hexagonal BaCdOSe (space group P63mc, hexagonal) was studied in PBEsol, where its cell volume per atom equals 24.6 Å³/atom.
Within PBEsol, rhombohedral Cd4SSeTe2 (space group R3m, rhombohedral) is found to have a cell volume per atom of 30.1 Å³/atom.